Relaxed structures from a DFT study of the reaction H2(g) + Cl* → H* + HCl(g) (exchange with a surface group; the molecule's H atom bonds to the surface group's Cl atom, and the rest of the molecule stays on the surface) at a surface Ga atom on otherwise clean GaSb(110)

They can include metastable forms and reference structures, such as a clean host or a free molecule. Learned potentials proposed many of the starting structures, and made any amorphous part.

A slab (Ga30H14Sb30), relaxed in r2SCAN+rVV10 with the first 24 atoms held:
74
Lattice="12.9505 0 0 0 12.2098 0 0 0 30" pbc="T T F"
H 2.158 3.586 6
H 6.475 3.586 6
H 10.792 3.586 6
H 2.158 9.691 6
H 6.475 9.691 6
H 10.792 9.691 6
H 0 0.906 6.122
H 4.317 0.906 6.122
H 8.634 0.906 6.122
H 0 7.011 6.122
H 4.317 7.011 6.122
H 8.634 7.011 6.122
Ga 0 0 7.404
Ga 4.317 0 7.404
Ga 8.634 0 7.404
Sb 2.158 4.579 7.404
Sb 6.475 4.579 7.404
Sb 10.792 4.579 7.404
Ga 0 6.105 7.404
Ga 4.317 6.105 7.404
Ga 8.634 6.105 7.404
Sb 2.158 10.684 7.404
Sb 6.475 10.684 7.404
Sb 10.792 10.684 7.404
Ga 2.158 2.96 9.498
Ga 6.473 2.973 9.518
Ga 10.792 2.97 9.519
Ga 2.166 9.079 9.521
Ga 6.473 9.076 9.517
Ga 10.788 9.079 9.518
Sb 4.319 1.441 9.579
Sb 12.949 1.44 9.58
Sb 8.631 1.45 9.571
Sb 4.318 7.547 9.583
Sb 0.001 7.559 9.57
Sb 8.633 7.551 9.577
Sb 2.165 4.489 11.66
Sb 6.475 4.477 11.704
Sb 10.787 4.479 11.708
Ga 4.329 6.018 11.722
Ga 8.628 6.014 11.711
Ga 12.945 6.006 11.689
Sb 2.162 10.571 11.722
Sb 6.483 10.58 11.706
Sb 10.779 10.591 11.703
Ga 0.001 12.104 11.711
Ga 4.322 12.107 11.711
Ga 8.628 12.132 11.706
Ga 2.175 2.943 13.81
Sb 12.941 7.599 13.813
Sb 4.354 1.458 13.857
Sb 8.615 1.476 13.855
Sb 12.946 1.456 13.858
Ga 10.786 2.998 13.927
Sb 4.335 7.497 13.889
Sb 8.617 7.551 13.87
Ga 2.214 9.078 13.942
Ga 6.445 9.092 13.919
Ga 10.763 9.112 13.918
Ga 6.478 3.062 13.961
Ga 12.765 5.65 15.521
Ga 0.012 11.648 15.523
Ga 4.324 11.656 15.533
Ga 8.63 11.67 15.519
Ga 8.592 5.558 15.576
Sb 2.22 4.624 15.87
Ga 4.533 6.062 16.103
Sb 10.747 4.24 16.315
Sb 6.454 4.264 16.32
Sb 2.166 10.364 16.288
Sb 6.482 10.364 16.275
Sb 10.79 10.378 16.271
H 2.005 3.53 17.161
H 4.327 6.97 17.35
